Computed values

With r2SCAN+rVV10, we obtain for an unsupported 8-cation-layer ZrO2 (011) slab cleaved from the monoclinic P21/c phase (O-to-N exchange at 3:2, 1× per face per 38 Å² cell) (remark: not checked against measurements) a transverse surface stress (90° to the 5.13 Å cell axis, tensile > 0) of 2.68 N/m.